Computed values

1. wurtzite AlN (P6_3mc): PBE0@PBE computed smallest direct gap 6.172 eV; vs experiment: band gap = 6.2 eV (adamantine, 300 K)
2. GaCuTe2 (R3m), phosphorus on the tellurium site (next to 1 Cu and 3 Ga), 12.5% P substitution: vdW-DF-cx (remark: doubtful: the average over energy may be far from the value at the Fermi level itself, and can even change the other way) density of states within about 0.4 eV of the Fermi level 0.187 states/eV per atom
3. GeCr2SiSe6, freestanding sheet: GGA-PBE ionization energy 5.66 eV
4. AgTlSe (Pnma), (010) surface, 4.7 Å film: HSE06@PBE computed smallest direct gap 1.750 eV
5. (101)-oriented C16 CuAl2 surface, 9.4-Å-thick slab: r²SCAN+D3(BJ) density of states within about 0.2 eV of the Fermi level 0.343 states/eV per atom
6. Co4Pt3Pd (Cmmm), Ni substituting for Pt (next to 8 Co, 2 Pd and 2 Pt), 16.7% Ni: GGA-PBEsol density of states within about 0.4 eV of the Fermi level 1.194 states/eV per atom, spin polarisation near the Fermi level -62.77 %, net spin moment of the cell 17.91 μB, largest spin moment on one atom 1.825 μB
7. Sb3O7F (Cmmm): GGA-PBEsol density of states within about 0.4 eV of the Fermi level 0.072 states/eV per atom
8. In4TeSeS2 (P3m1), Bi substituting for Se, 1 in 4: PBE+D3 (remark: doubtful: it includes the strain energy of another functional's geometry) substitution energy 1.93 eV
9. ordered Ta0.6Nb0.4C (C2/m), neutral vacancy on the carbon sublattice (site 1 of 3), 30-atom simulation cell, with respect to the elemental phases: r²SCAN (remark: doubtful: it includes the strain energy of another functional's geometry) formation energy 0.45 eV
10. (001)-oriented MoPt2-type Ni2V surface, 14.8-Å-thick slab: GGA-PBEsol work function 4.48 eV
11. (110)-oriented SnSi2 surface (I4/mmm), 9.4-Å-thick slab: MACE-MPA-0 (machine-learned potential) surface energy 0.48 J/m²
12. hcp Y (P63/mmc), (11-20) surface, 9.0 Å film: LDA density of states within about 0.2 eV of the Fermi level 1.950 states/eV per atom
13. ordered HfS1.75Se0.25 (P3m1), chlorine on the sulfur site (site 2 of 3), 1 out of 21: PBE+D3(BJ) substitution energy -0.08 eV
14. Sn3PbO8 (Cmmm), neutral vacancy on the oxygen sublattice (site 2 of 3), 24-atom host supercell: HSEsol computed widest gap near the Fermi level 2.156 eV, computed gap between filled and empty levels 2.156 eV
15. 2H-TaS2 (P6_3/mmc), freestanding sheet, 2 monolayers: PBE+D3(BJ) cleavage energy 0.55 J/m²
16. ordered Hf0.25Zr0.75O2 (P1): rev-vdW-DF2 (remark: doubtful: it includes the strain energy of another functional's geometry) formation energy -3.70 eV per atom
17. Ge4Si3C (P3m1), (11-20) surface, 5.7 Å film: PW91 (remark: doubtful: it includes the strain energy of another functional's geometry) surface energy 0.76 J/m²
18. BiSbSe3 (R3m), sheet, 2 layers: SevenNet-0+D3(BJ) (machine-learned potential) cleavage energy 0.41 J/m²
19. GaAl3CdMgO8 (R3m): GGA-PBEsol electron effective mass 0.31 electron masses
20. TaMoN2 (P-6m2), neutral Mo-on-Ta antisite, 36-atom cell, from the pure elements: PET-OMAD-S (machine-learned potential) formation energy 1.42 eV
21. ordered Sn0.25Ge0.75 (Pmn2_1), aluminum on the tin site (site 1 of 2), 1 out of 8: GGA-PBEsol substitution energy 0.04 eV
22. HgCd3SeTe3 (Cm): Stillinger-Weber (force field) transverse speed of sound in a polycrystal 1.772 km/s, elastic Debye temperature 185.1 K
23. (10-11)-oriented AgAu4 surface (R-3m), 5.0-Å-thick slab: EAM (force field) surface energy 1.04 J/m²
24. (110)-oriented ordered Sc0.5In0.5N surface (P4/mmm), 6.8-Å-thick slab: rev-vdW-DF2 (remark: doubtful: it includes the strain energy of another functional's geometry) surface energy 1.16 J/m²